InGaSe3 (Cmc21) by PET-OMat-S+D3(BJ) (machine-learned potential) -> compression modulus 34 GPa